## C9H7FO2S [#2]
r2SCAN+rVV10 results
ΔHf: -0.2 eV/atom

## SrMgAu4Zn2 [#166]
r2SCAN meta-GGA results
ΔHf: -0.5 eV/atom

## Sr2CaPd4Ga3 [#115]
r2SCAN meta-GGA results
ΔHf: -0.7 eV/atom

## Na2HgPb [#63]
r2SCAN meta-GGA results
ΔHf: -0.2 eV/atom

## Mg15Si [#187]
r2SCAN meta-GGA results
ΔHf: 0.0 eV/atom

## ScMgPd2 [#225]
r2SCAN meta-GGA results
ΔHf: -0.8 eV/atom

## KNaCmNbO5 [#129]
r2SCAN meta-GGA results
ΔHf: -2.8 eV/atom

## Tl3CeU2Te6 [#12]
r2SCAN+rVV10 results
ΔHf: -1.0 eV/atom

## Ti4AuZn [#123]
r2SCAN meta-GGA results
ΔHf: -0.3 eV/atom

## Rh3Pd [P4/mmm]
r2SCAN meta-GGA results
ΔHf: 0.1 eV/atom

## C8H8Cl2N4 [#2]
r2SCAN+rVV10 results
ΔHf: -0.1 eV/atom

## VNiRuRh [Pmmm]
r2SCAN meta-GGA results
ΔHf: -0.3 eV/atom

## Cs4Np3VS8 [#166]
r2SCAN+rVV10 results
ΔHf: -1.8 eV/atom

## KIrAsO6 [#149]
r2SCAN meta-GGA results
ΔHf: -1.2 eV/atom

## LaRu2GaC [Cmcm]
r2SCAN meta-GGA results
ΔHf: -0.4 eV/atom

## Co(N2H5)2(SO4)2 [#2]
r2SCAN+U+rVV10 results
ΔHf: -0.9 eV/atom

## C6H7BrN2O2 [Fdd2]
r2SCAN+rVV10 results
ΔHf: -0.2 eV/atom

## LaScGe [I4/mmm]
r2SCAN meta-GGA results
ΔHf: -0.8 eV/atom

## UFe4Al8 [#139]
r2SCAN meta-GGA results
ΔHf: -0.3 eV/atom

## cubic perovskite europium titanate
r2SCAN meta-GGA results
ΔHf: -3.5 eV/atom

## CaV2Al4 [I4/mmm]
r2SCAN meta-GGA results
ΔHf: -0.3 eV/atom

## FrRb3I4 [#65]
r2SCAN+rVV10 results
ΔHf: -1.7 eV/atom

## Nb6MnCu [#139]
r2SCAN meta-GGA results
ΔHf: 0.1 eV/atom

## Am3CmV4O16 [#21]
r2SCAN meta-GGA results
ΔHf: -3.1 eV/atom

## Bi2NiAlO6 [#146]
r2SCAN+U results
ΔHf: -1.7 eV/atom

## GdY3S6 [#11]
r2SCAN meta-GGA results
ΔHf: -2.4 eV/atom

## CoRh4Zn2Sn [#123]
r2SCAN meta-GGA results
ΔHf: -0.4 eV/atom

## La6RhIr2Pt [#146]
r2SCAN meta-GGA results
ΔHf: -0.8 eV/atom

## C44H24N4 [#2]
r2SCAN+rVV10 results
ΔHf: 0.1 eV/atom

## Nb2Mn3Ru [#12]
r2SCAN meta-GGA results
ΔHf: -0.1 eV/atom

## Er3Ni19B10 [#12]
r2SCAN meta-GGA results
ΔHf: -0.5 eV/atom

## NbCoNiIn [#216]
r2SCAN meta-GGA results
ΔHf: -0.1 eV/atom